DFT results

At the CCSD(T)//ωB97X-D3(BJ) level, the gas-phase ion-pair formation e⁻ + Hf(OMe)3 → Hf(OMe)2⁺ + OCH3⁻ + e⁻ (remark: not checked against measurements) shows a thermochemical threshold energy at 0 K of 9.62 eV. At the LDA level, wurtzite Al0.67Sc0.33N with Ca on 2.08% of the cation sites and Ti on 2.08% of the cation sites (stress-free, one quasi-random Al30Sc16TiCaN48 cell) (remark: the same calculation in r2SCAN+rVV10 missed its lab check) shows an optical permittivity perpendicular to c of 5.49 and an optical permittivity along c of 5.82.